DFT results

| compound | symmetry | system | method | remark | result |
|---|---|---|---|---|---|
| ZnCd3STe3 | R3m | - | SCAN | doubtful: it includes the strain energy of another functional's geometry | energy of mixing from Cd4STe3 and Zn4STe3 in the P-43m structure 7.84 meV/atom |
| Ta2MoZnGa | Pmc21 | - | BLYP | doubtful: it includes the strain energy of another functional's geometry | formation energy 0.03 eV/atom |
| Sc3FeIn3Ge2 | P31m | neutral scandium on the germanium site, 27-atom cell, from the pure elements | vdW-DF2 | doubtful: it includes the strain energy of another functional's geometry | formation energy 2.86 eV |
| TaTi3P4 | C2 | - | PET-OMat-S (machine-learned potential) | - | bulk modulus 143 GPa |
| Rh5Pt | P-62m | neutral rhodium on the platinum site, 36-atom cell | HSE | - | density of states within about 0.4 eV of the Fermi level 1.371 states/eV per atom |
| Nb3Pd2 | I4/mmm | (1 0 1) surface, 11.0 Å film | HISS | - | work function 4.24 eV |
| PtTe2 | P-3m1 | - | SG4 | doubtful: it relaxed to a cell whose proportions differ from the given one's by over 8% | density of states within about 0.4 eV of the Fermi level 0.397 states/eV per atom |
| Fe3Ni5 | Cmmm | copper dopant on an iron site (next to 4 Fe and 8 Ni), 1 in 12 | r²SCAN | - | density of states within about 0.4 eV of the Fermi level 0.643 states/eV per atom; spin polarisation near the Fermi level -58.06 %; net spin moment of the cell 47.13 μB; largest spin moment on one atom 3.156 μB |
| Mg2CdSe3 | Cc | - | r²SCAN | - | formation energy -1.23 eV/atom |
| Sc2BiSbO8 | Cmmm | - | HSE | - | calculated smallest direct gap 2.150 eV; hole mass (harmonic mean over directions) 1.652 m_e |
| CdAs2 | P41212 | (0 0 1) surface, 15.4 Å film | GGA-PBEsol | - | calculated smallest direct gap 1.182 eV |
| CdZnSeTe | I212121 | - | HSE | - | calculated widest gap near the Fermi level 1.704 eV; calculated gap between filled and empty levels 1.704 eV |